DFT results

## alpha-cristobalite-like CO2, (100) slab, 4.1-Å-thick slab
DFT (PBE) results
mean distance to the nearest neighbour: 1.246 Å
distance between the film's outermost nuclei: 5.202 Å
shortest distance between two atoms: 1.188 Å

## tetragonal SSe2TeZn4 in #121, (100) slab, 14.2-Å-thick slab
DFT (PBEsol) results
electron affinity: 4.13 eV

## tetragonal O3W in #129
DFT (PBE) results
elastic constant C44: 56.73 GPa
Poisson's ratio (Hill average): 0.256
longitudinal speed of sound in a polycrystal: 6.422 km/s
transverse speed of sound in a polycrystal: 3.679 km/s
elastic Debye temperature: 500.9 K
observed: O3W (phase not stated): Debye temperature 380 K (1 to 55 K, calorimetric, heat capacity)

## tetragonal CuKMnS2 in #119
DFT (PBEsol) results
remark: without LO-TO splitting
top optical phonon: 283 cm⁻¹

## CdInAlO4 in Cm, under -1.6% of biaxial strain in the (11-20) plane (on the ordered crystal's own axes)
DFT (PBEsol) results
calculated widest gap near the Fermi level: 1.089 eV
calculated gap between filled and empty levels: 1.089 eV

## chalcopyrite CuInSe2 in I-42d, Cd substituting for In, 1 in 8
DFT (PBE) results
substitution energy: 0.19 eV

## zinc-blende Si0.5Ge0.5, (110) slab, H-passivated thin film, t = 5.9 Å
DFT (PBE) results
remark: doubtful: it includes the strain energy of another functional's geometry
surface energy relative to the bulk and H2 molecules: 0.222 J/m²

## tetragonal ordered MgTe0.5Se0.5 in #115, substitutional bromine impurity at the tellurium site, 1-in-8 replacement
LAK results
remark: doubtful: the moment doesn't fit the electron count, so bands are partly filled on this k-mesh
net spin moment of the cell: 0.752 μB
largest spin moment on one atom: 0.015 μB

## InAl6P5As2 in Imm2, Ge substituting for P (site 2 of 5), 10% Ge
DFT (PBEsol) results
calculated widest gap near the Fermi level: 0.881 eV
calculated gap between filled and empty levels: 0.000 eV

## Mg2TiGeO6 in R3, neutral Mg vacancy (site 2 of 2), 40-atom cell
DFT (r2SCAN) results
mean outward shift of the defect site's first shell of neighbours: 0.108 Å
largest shift of a host atom: 0.116 Å

## trigonal Al3Ga2InN6 in #156, neutral aluminum vacancy (site 2 of 3), 36-atom supercell, elemental reference states
PBE+D3(BJ) results
remark: doubtful: it includes the strain energy of another functional's geometry
defect formation energy: 8.62 eV

## tetragonal CaISbSr in #123, (110) slab, 9.9-Å-thick slab
PET-MAD-S 1.6+D3(BJ) (machine-learned potential) results
surface energy: 0.38 J/m²